Computed values

## RuAl(110)/Pca2_1-Hf0.5Zr0.5O2(001)/RuAl(110) heterostructure under short-circuit boundary conditions, 8 cation planes thick, ordered alloy, CsCl-type RuAl strained to fit the film, abrupt single-domain model, polarization counted from cubic fluorite, with 1/2 F added for each outermost cation at its top interface, polarized away from the top interface, at the interface that the polarization points away from
r2SCAN+rVV10 results
remark: not checked against measurements
areal density of contacts between oxygen in the film and aluminum in the electrode: 7.6 per nm²
shortest O(film)–Al(electrode) distance: 1.79 Å
average length of interfacial contacts between O atoms of the film and Al atoms of the electrode: 1.85 Å
areal density of contacts between fluorine in the film and aluminum in the electrode: 2.5 per nm²
shortest F(film)–Al(electrode) distance: 1.82 Å
average length of interfacial contacts between F atoms of the film and Al atoms of the electrode: 1.83 Å